Calculated properties

When the Fe2B2O5 (10-1) surface in P-1, #2 (O-terminated, with Fe, B and O beneath) is calculated with r²SCAN+U, the Δz of surface O (positive away from the slab center) is -0.26 Å.

When the V7Ge (100) surface in Pm-3, #200 (V-terminated, with 3 V beneath and, on the other side, V2Ge-terminated, with V beneath) is calculated with r²SCAN, the mean surface excess energy per unit area is 2.65 J/m^2 and the mean surface stress (fxx + fyy)/2 (tension positive) is 2.3 N/m.

We ran r²SCAN with HSE06 band edges on the Vac(O) defect in AlVO4 in C2/m, #12 (site 4i at 0.14 0 0.01) (remark: further charges may be stable) and found that its transition level ε(2+/+) measured from the VBM is 2.45 eV and its transition level ε(2+/+) measured down from the CBM is 1.42 eV.

We ran r²SCAN on the Zr6In2N (100) surface in Fm-3m, #225 (Zr2In2-terminated, with Zr4N beneath and, on the other side, Zr4N-terminated, with Zr2In2 beneath) and found that its mean surface excess energy per unit area is 1.56 J/m^2 and its mean surface stress (fxx + fyy)/2 (tension positive) is 2.3 N/m.

We ran HSE06 on the La(Ca)–V(Ca) center in CaF2 in Fm-3m, #225 and found that its complex binding energy (EF = Ev + Eg/2, energy released on pairing) is 1.17 eV.

We ran r²SCAN on Sc2GeTe in P63/mmc, #194 and found that its V/N is 23.4 Å3/atom.

We ran r²SCAN on the Ba3CaBi2O9 (10-10) surface in P-3m1, #164 (terminated by a half layer of O, with BaBiO, 2 O and BaCaO beneath) and found that its scalar surface stress ½ Tr f (positive if tensile) is -0.2 N/m.

We ran r²SCAN on the (001) surface of BaSrCuO3 in C2/m (ending in Ba over O) (remark: The ionisation energy lies outside the usual range, so it may be wrong) and found that its Δz of surface Ba (positive away from the slab center) is -0.16 Å.

When the V(F) defect in LiAsF6 in R-3, #148 is calculated with r²SCAN with HSE06 band edges, the zero-phonon line for hole capture in charge state 0 is 4.70 eV, the lattice reorganization energy λ (h⁺ capture, initial q = 0) is 2.59 eV, the average phonon energy for hole capture in charge state 0 is 51 meV, the Huang–Rhys factor S (lower bound, hole capture, q = 0) is 50.4, the classical nonradiative hole-trapping barrier (defect charge 0 before capture) is 0.43 eV and the emission peak energy for radiative hole capture in charge state 0 is 2.11 eV.

We ran r²SCAN+U on the (20-1) face of mawbyite (PbFe2(AsO4)2(OH)2) (terminated by a half layer of PbFe2, with 2 O beneath) and found that its filled surface-state position with respect to the VB maximum is 0.16 eV and its scalar surface stress ½ Tr f (positive if tensile) is 0.3 N/m.

We ran r²SCAN+rVV10 with HSE06 band edges on the Te(Zn) defect in Mg3ZnTe4 in P-43m, #215 and found that its transition level ε(2+/+) measured from the VBM is 0.34 eV, its transition level ε(2+/+) measured down from the CBM is 2.48 eV, its transition level ε(+/0) measured from the VBM is 0.75 eV, its transition level ε(+/0) measured down from the CBM is 2.07 eV, its transition level ε(0/-) measured from the VBM is 1.83 eV and its transition level ε(0/-) measured down from the CBM is 1.00 eV.

When the V(O) defect in TiSnO4 in I41md, #109 (site 8b at 0 0.2 0.24, in the growth that favours it most) is calculated with r²SCAN with HSE06 band edges (remark: further charges may be stable), the defect formation energy at mid-gap is -0.18 eV.

We ran r²SCAN on the A15 Nb3Si (100) surface in Pm-3n, #223 (terminated by a half layer of Nb, with Nb2Si beneath) and found that its γ_surf is 2.30 J/m^2.

When rhombohedral FeF3 in R-3c is calculated with r²SCAN+U, the formation energy is -2.64 eV atom⁻¹. As measured, it has a formation enthalpy of -1042 kJ/mol (trigonal).

We ran r²SCAN+rVV10 on the BaMnSbF (101) surface in P4/nmm, #129 (Sb-terminated, with MnF beneath) and found that its γ_surf is 0.81 J/m^2.

When the BaY4Si5O17 (010) surface in P21/m, #11 (terminated by a half layer of O, with O and Y beneath) is calculated with r²SCAN, the filled surface-state position with respect to the VB maximum is 0.85 eV, the unoccupied surface-state depth (Ec − Ess) is 0.20 eV and the scalar surface stress ½ Tr f (positive if tensile) is 0.8 N/m.

When the Te(i) defect in gamma-TeO2 in P212121, #19 is calculated with r²SCAN with HSE06 band edges, the PL FWHM (300 K, electron capture, initial charge +1) is 0.59 eV.

When the Sc6MoO12 (11-20) surface in R-3, #148 (Sc-terminated, with O, O, Sc and O beneath, from the bulk band edges) is calculated with r²SCAN, the ionisation energy is 5.25 eV.

When InSbO3 in R-3, #148 is calculated with r²SCAN+rVV10, the electron affinity of an isolated layer is 1.99 eV, the layer thickness between outermost atomic planes is 4.21 Å, the lattice strain on going from bulk to free-standing monolayer is -0.2 %, the bulk interlayer spacing is 6.67 Å and the shortest interlayer contact is 3.85 Å.

We ran r²SCAN+U on the (010) face of Ag2VO(P2O7) in P21/c, #14 (O-terminated, with Ag beneath, from the bulk band edges) and found that its ionisation energy is 6.19 eV.

We ran r²SCAN with HSE06 band edges on the Cl(O) defect in NaI3O8 in P-4, #81 (site 4h at 0.27 0.43 0.79) and found that its transition level ε(+/-) measured from the VBM is 2.69 eV and its transition level ε(+/-) measured down from the CBM is 1.96 eV.

We ran r²SCAN+U on the Mg(VO)2(PO4)2 (011) surface in P21/c, #14 (O-terminated, with a half layer of Mg and VO beneath, from the bulk band edges) and found that its electron affinity is 4.95 eV.

When the In(Bi) defect in BiIn3S4 in Cc, #9 is calculated with HSE06, the transition level ε(2+/+) measured from the VBM is 1.16 eV, the transition level ε(2+/+) measured down from the CBM is 0.04 eV, the transition level ε(+/0) measured from the VBM is 1.19 eV and the transition level ε(+/0) measured down from the CBM is 0.01 eV.

When the F(O)–H(i) center in InGaZnO4 in P2/m, #10 (an ordered alloy) is calculated with r²SCAN (remark: at or just beyond a band edge in HSE06), the transition level ε(2+/0) measured from the VBM is 2.19 eV.